Simulation summary

Task: estimate the r2SCAN result for CdZn3SSe3 (R3m, #160) (+2% [1-100] uniaxial strain).
Answer: harmonic average of the effective mass of holes over crystal directions 0.324 m_0, elastic strain energy 1.964 meV atom⁻¹ and tension-positive uniaxial stress 1.428 GPa

Task: estimate the r2SCAN result for Rb5Cl4I (P4/mmm, #123) (remark: doubtful).
Answer: harmonic average of the effective mass of holes over crystal directions 1.047 m_0

Q: What does PBEsol give for Zn3SeTe2 (C222, #21) (remark: doubtful)?
A: The harmonic average of the effective mass of holes over crystal directions is 0.336 m_0.

Q: What does PBEsol give for trilead tetraoxide (P42/mbc, #135) (+2% [100] uniaxial strain)?
A: The harmonic average of the effective mass of holes over crystal directions is 1.094 m_0, the elastic strain energy is 0.004 meV atom⁻¹ and the tension-positive uniaxial stress is -0.023 GPa.

Q: What does revTPSS give for In2Al3P4As (R3m)?
A: The harmonic average of the effective mass of holes over crystal directions is 0.273 m_0.

Q: What does PBEsol give for Sc7InN8 (C2/m) (+1% biaxial strain in the (010) plane)?
A: The harmonic average of the effective mass of holes over crystal directions is 0.360 m_0.

Q: What does PBE give for HfZr2TiO8 (I-42m) (-0.8% uniaxial strain along [001])?
A: The harmonic average of the effective mass of holes over crystal directions is 1.704 m_0, the elastic strain energy is 0.633 meV atom⁻¹ and the tension-positive uniaxial stress is -2.074 GPa.

Q: What does PBE give for LaSnScTiO6 (F-43m, #216) (constrained to the LaSnAlTiO6 lattice) (remark: doubtful)?
A: The harmonic average of the effective mass of holes over crystal directions is 0.827 m_0.

Q: What does r2SCAN+rVV10 give for CdZnS2 (Ima2, #46) (-4.5% biaxial (100) strain at constant perpendicular cell length)?
A: The harmonic average of the effective mass of holes over crystal directions is 0.434 m_0.

Task: estimate the PBEsol result for B1 lithium chloride (remark: doubtful).
Answer: harmonic average of the effective mass of holes over crystal directions 1.109 m_0

Q: What does rev-vdW-DF2 give for Sc2Ge2Te5 (P-3m1, #164) (+2% biaxial strain parallel to (0001))?
A: The harmonic average of the effective mass of holes over crystal directions is 0.580 m_0, the elastic strain energy is 5.528 meV atom⁻¹ and the ⟨σ∥⟩ (tension positive) is 1.545 GPa.

Q: What does PBEsol+D3(BJ) give for Al4PAs3 (Pmm2, #25) (+3% biaxial (001) strain at constant perpendicular cell length)?
A: The harmonic average of the effective mass of holes over crystal directions is 0.248 m_0, the elastic strain energy is 20.41 meV atom⁻¹ and the ⟨σ∥⟩ (tension positive) is 4.756 GPa.